Calculated properties

Task: estimate the DFT (PBE) result for In₇SnSb₆As₂ [Cm, no. 8] (large pair separation).
Answer: shortest distance between the two Sn atoms 6.551 Å

Q: What does DFT (PBEsol) give for Ca₆Cu₃Al₁₉Sn₂ [P2, no. 3] (large pair separation)?
A: The shortest distance between the two Sn atoms is 5.023 Å.